Calculated properties

| formula | system | functional | remark | E(solute at its as-cleaved free-surface site) − E(solute on a substitutional site in bulk Cu) [eV] |
|---|---|---|---|---|
| Ti segregated at the Σ9 (221)[11̄0] symmetric tilt grain boundary in fcc Cu | one solute atom per 0.77 nm² | r2SCAN | not checked against measurements | 0.28 |